Computed values

CdI2-type vanadium(II) iodide | HSE06 hybrid DFT | calculated band gap Eg: 3.76 eV
magnesium metaphosphate (C222, no. 21) | HSE06 hybrid DFT | calculated band gap Eg: 6.97 eV
AlSi2O5(OH) (P-1) | HSE06 hybrid DFT | calculated band gap Eg: 7.62 eV
Eu₃GeS₄Br₂ (P31m, no. 157) | r2SCAN+rVV10 | calculated band gap Eg: 0.06 eV